r²SCAN+rVV10 predicts that Ba$_{2}$NpTiS$_{6}$ in Fm-3m has a DOS effective mass m$_{d}$* of the conduction band of 1.5 mₑ, a N$_{c}$ at room temperature of 4.7e+19 cm⁻³, a gap to the next-higher conduction band in the same spin channel of 0.00 eV, an exchange splitting between the conduction band minima of the two spin channels of 0.20 eV, a m$_{h}$* of 0.91 mₑ and a hole DOS effective mass of 0.52 mₑ.